We ran HSE on Ba₇FeNb₄V₄O₂₄ (space group C2) and found that its computed band gap is 2.5 eV.
We ran r²SCAN on NaTbGeO4 (space group Pnma) (remark: 4f moments left out) and found that its net moment is 0.0 μB per atom.